Computed values

Calculations on Na2LiCu3C6 (R32) with PET-OMat-S+D3(BJ) (machine-learned potential) yield a shear modulus (Hill average) of 19.13 GPa, a Young's modulus (Hill average) of 49.43 GPa, an elastic constant C11 of 37.90 GPa, an elastic constant C12 of 20.68 GPa, an elastic constant C13 of -6.64 GPa and an elastic constant C33 of 384.6 GPa.
Calculations on SrB2O3F2 (P31m) with DFT-PBEsol yield a shear modulus (Hill average) of 65.28 GPa, a Young's modulus (Hill average) of 157.1 GPa, an elastic constant C11 of 253.2 GPa, an elastic constant C12 of 66.89 GPa and an elastic constant C13 of 26.36 GPa.
Calculations on Ag2Cu4Al (Imm2) with EAM (force field) (remark: doubtful: it relaxed to a cell whose proportions differ from the given one's by over 8%) yield a shear modulus (Hill average) of 22.14 GPa, a Young's modulus (Hill average) of 62.24 GPa, a Poisson's ratio (Hill average) of 0.406, a longitudinal speed of sound in a polycrystal of 4.133 km/s, a transverse speed of sound in a polycrystal of 1.644 km/s and an elastic Debye temperature of 228.0 K.
With MACE-MPA-0 (machine-learned potential), we obtain for CaHfS3 (R-3) a shear modulus (Hill average) of 24.30 GPa, a Young's modulus (Hill average) of 64.25 GPa, an elastic constant C11 of 101.7 GPa, an elastic constant C12 of 54.13 GPa, an elastic constant C13 of 38.95 GPa and an elastic constant C33 of 81.58 GPa.
With DFT-PBEsol, we obtain for RuSbP (Pmn21) a shear modulus (Hill average) of 105.6 GPa, a Young's modulus (Hill average) of 260.2 GPa, a Poisson's ratio (Hill average) of 0.232, a longitudinal speed of sound in a polycrystal of 6.145 km/s, a transverse speed of sound in a polycrystal of 3.631 km/s and an elastic Debye temperature of 460.9 K.
With DFT-PBEsol, we obtain for SrPbTe2 (P4/mmm) (on the lattice of CaPbTe2) a shear modulus (Hill average) of 24.09 GPa, a Young's modulus (Hill average) of 62.82 GPa, an elastic constant C11 of 89.82 GPa, an elastic constant C12 of 61.15 GPa and an elastic constant C13 of 11.63 GPa.
Calculations on MoSTe (P63mc) with rev-vdW-DF2 yield a shear modulus (Hill average) of 38.25 GPa, a Young's modulus (Hill average) of 92.26 GPa, an elastic constant C11 of 170.9 GPa, an elastic constant C12 of 40.33 GPa and an elastic constant C13 of 13.73 GPa.
Calculations on ThBi (Pm-3m) with PET-MAD-S 1.6 (machine-learned potential) yield a shear modulus (Hill average) of 13.88 GPa, a Young's modulus (Hill average) of 38.97 GPa, an elastic constant C11 of 85.48 GPa, an elastic constant C12 of 58.40 GPa, an elastic constant C44 of 14.11 GPa and a Poisson's ratio (Hill average) of 0.404.
With PET-MAD-S 1.6 (machine-learned potential), we obtain for iridium diselenide (IrSe2) (Pa-3) a shear modulus (Hill average) of 56.44 GPa, a Young's modulus (Hill average) of 146.5 GPa, an elastic constant C11 of 198.5 GPa, an elastic constant C12 of 81.65 GPa, an elastic constant C44 of 55.14 GPa and a Poisson's ratio (Hill average) of 0.298.
Calculations on Ni3Cu7 (Cm) with PET-OMat-S (machine-learned potential) yield a shear modulus (Hill average) of 60.19 GPa, a Young's modulus (Hill average) of 160.7 GPa, a Poisson's ratio (Hill average) of 0.335, a longitudinal speed of sound in a polycrystal of 5.181 km/s, a transverse speed of sound in a polycrystal of 2.583 km/s and an elastic Debye temperature of 383.1 K.
With LDA+U, we obtain for RbNiO6I (P312) (on the lattice of KNiO6I) a shear modulus (Hill average) of 35.82 GPa, a Young's modulus (Hill average) of 95.17 GPa, an elastic constant C11 of 190.6 GPa, an elastic constant C12 of 99.68 GPa and an elastic constant C13 of 60.15 GPa.
With PET-MAD-S 1.6 (machine-learned potential), we obtain for Ba2CdSe2F2 (P-4m2) a shear modulus (Hill average) of 25.00 GPa, a Young's modulus (Hill average) of 63.52 GPa, an elastic constant C11 of 89.44 GPa, an elastic constant C12 of 18.69 GPa, an elastic constant C13 of 35.01 GPa and an elastic constant C33 of 60.44 GPa.
Calculations on In2Al3As4Sb (Imm2) with DFT-PBEsol yield a shear modulus (Hill average) of 31.53 GPa, a Young's modulus (Hill average) of 80.73 GPa, a Poisson's ratio (Hill average) of 0.280, a Vickers hardness (empirical estimate) of 4.762 GPa and a longitudinal speed of sound in a polycrystal of 4.713 km/s.
Calculations on Sc2V3Cu (R-3m) with PET-OMat-S (machine-learned potential) yield a shear modulus (Hill average) of 32.27 GPa, a Young's modulus (Hill average) of 86.60 GPa, an elastic constant C11 of 128.7 GPa, an elastic constant C12 of 82.03 GPa, an elastic constant C13 of 61.06 GPa and an elastic constant C33 of 154.5 GPa.
Calculations on Ti5Cu7 (P-3m1) with EAM (force field) yield a shear modulus (Hill average) of 37.83 GPa, a Young's modulus (Hill average) of 102.4 GPa, an elastic constant C11 of 186.1 GPa, an elastic constant C12 of 86.37 GPa, an elastic constant C13 of 80.27 GPa and an elastic constant C33 of 182.1 GPa.
Calculations on Mg3SnPb2As3Sb3 (Cm) with DFT-r2SCAN yield a shear modulus (Hill average) of 16.68 GPa, a Young's modulus (Hill average) of 43.81 GPa, a Poisson's ratio (Hill average) of 0.313, a longitudinal speed of sound in a polycrystal of 3.433 km/s, a transverse speed of sound in a polycrystal of 1.791 km/s and an elastic Debye temperature of 188.3 K.
With PET-MAD-S 1.6 (machine-learned potential), we obtain for Na2CdGeS4 (Pmn21) a shear modulus (Hill average) of 6.99 GPa, a Young's modulus (Hill average) of 19.73 GPa, a Poisson's ratio (Hill average) of 0.411, a longitudinal speed of sound in a polycrystal of 3.945 km/s, a transverse speed of sound in a polycrystal of 1.536 km/s and an elastic Debye temperature of 176.9 K.
Calculations on Ta7V (R-3m) with SevenNet-l3i5 (machine-learned potential) yield a shear modulus (Hill average) of 20.32 GPa, a Young's modulus (Hill average) of 58.93 GPa, an elastic constant C11 of 220.1 GPa, an elastic constant C12 of 177.6 GPa, an elastic constant C13 of 186.2 GPa and an elastic constant C33 of 236.0 GPa.
With MACE-MPA-0 (machine-learned potential), we obtain for Ca3InNSb2 (Immm) a shear modulus (Hill average) of 20.68 GPa, a Young's modulus (Hill average) of 54.01 GPa, a Poisson's ratio (Hill average) of 0.306, a longitudinal speed of sound in a polycrystal of 3.984 km/s, a transverse speed of sound in a polycrystal of 2.107 km/s and an elastic Debye temperature of 239.5 K.
With PET-OMAD-S (machine-learned potential), we obtain for Ti5NbAl2C4 (P3m1) a shear modulus (Hill average) of 114.8 GPa, a Young's modulus (Hill average) of 276.4 GPa, an elastic constant C11 of 317.4 GPa, an elastic constant C12 of 85.69 GPa, an elastic constant C13 of 80.65 GPa and an elastic constant C33 of 272.3 GPa.
Calculations on ZnAl2SnO6 (R3) (R3 order with 77% unlike pairs) with SevenNet-l3i5 (machine-learned potential) yield a shear modulus (Hill average) of 80.95 GPa, a Young's modulus (Hill average) of 211.9 GPa, an elastic constant C11 of 341.6 GPa, an elastic constant C12 of 150.5 GPa, an elastic constant C13 of 99.40 GPa and an elastic constant C33 of 296.3 GPa.
With MACE-MPA-0 (machine-learned potential), we obtain for SrNi3O4 (Cmmm) a shear modulus (Hill average) of 36.15 GPa, a Young's modulus (Hill average) of 91.04 GPa, a Poisson's ratio (Hill average) of 0.259, a longitudinal speed of sound in a polycrystal of 4.878 km/s, a transverse speed of sound in a polycrystal of 2.781 km/s and an elastic Debye temperature of 376.9 K.
Calculations on HfZrN2O (I4mm) with DFT-PBEsol yield a shear modulus (Hill average) of 40.79 GPa, a Young's modulus (Hill average) of 112.8 GPa, an elastic constant C11 of 197.4 GPa, an elastic constant C12 of 136.1 GPa and an elastic constant C13 of 129.4 GPa.
Calculations on Ga4As3Sb (P-4m2) (on the lattice of In4As3Sb) with DFT-r2SCAN yield a shear modulus (Hill average) of 28.33 GPa, a Young's modulus (Hill average) of 56.67 GPa, an elastic constant C11 of 57.54 GPa, an elastic constant C12 of -3.23 GPa, an elastic constant C13 of 2.36 GPa and an elastic constant C33 of 52.00 GPa.